Computed values

Task: estimate the B2GP-PLYP-D3(BJ)//ωB97X-D3(BJ) result for the reaction C₂HF₅(g) → CF₃CHF(g) + F(g) (parent molecule: pentafluoroethane) (remark: not checked against measurements).
Answer: dissociation energy at 0 K 4.93 eV

Q: What does CCSD(T)//ωB97X-D3(BJ) give for the reaction AlCl₂(OH₂)(g) → AlCl₂(g) + H₂O(g) (remark: not checked against measurements)?
A: The dissociation energy at 0 K is 0.82 eV.

Q: What does PBE0-D3(BJ)//ωB97X-D3(BJ) give for the reaction OsO₂Cl(g) → OsOCl(g) + O(g) (remark: not checked against measurements; includes a large, rough spin-orbit shift)?
A: The dissociation energy at 0 K is 5.90 eV.

Q: What does r²SCAN-D4//ωB97X-D3(BJ) give for the gas-phase dissociation SnCl3(NEt2) → SnCl2(NEt2) + Cl (remark: not checked against measurements)?
A: The dissociation energy at 0 K is 3.14 eV.

Task: estimate the ωB97M-V//ωB97X-D3(BJ) result for the reaction InF₂(NH₂)(g) → InF(NH₂)(g) + F(g) (remark: not checked against measurements).
Answer: dissociation energy at 0 K 4.64 eV

Task: estimate the PBE0-D3(BJ)//ωB97X-D3(BJ) result for the gas-phase dissociation Al(vinyl)Cl → Al(vinyl) + Cl (remark: not checked against measurements).
Answer: dissociation energy at 0 K 3.69 eV

Q: What does CCSD(T)//ωB97X-D3(BJ) give for the gas-phase dissociation NiOBr → NiBr + O (remark: not checked against measurements)?
A: The dissociation energy at 0 K is 3.45 eV.

Q: What does r²SCAN-D4//ωB97X-D3(BJ) give for the reaction MoF₅(SH)(g) → MoF₅(g) + SH(g) (remark: not checked against measurements)?
A: The dissociation energy at 0 K is 1.67 eV.

Q: What does B2GP-PLYP-D3(BJ)//ωB97X-D3(BJ) give for the gas-phase dissociation W(NMe2) → W + NMe2 (remark: not checked against measurements; includes a large, rough spin-orbit shift; a ground state's spin is unsure)?
A: The dissociation energy at 0 K is 3.76 eV.

Q: What does r²SCAN-D4//ωB97X-D3(BJ) give for the gas-phase dissociation GaCl3(py) → GaCl3 + pyridine (py: pyridine) (remark: not checked against measurements)?
A: The dissociation energy at 0 K is 1.51 eV.

Task: estimate the B2GP-PLYP-D3(BJ)//ωB97X-D3(BJ) result for the gas-phase dissociation GaCl2(NHtBu) → GaCl(NHtBu) + Cl (remark: not checked against measurements).
Answer: dissociation energy at 0 K 4.31 eV

Task: estimate the r²SCAN-D4//ωB97X-D3(BJ) result for the gas-phase dissociation Zr(vinyl)Cl3 → ZrCl3 + C2H3 (remark: not checked against measurements).
Answer: dissociation energy at 0 K 3.22 eV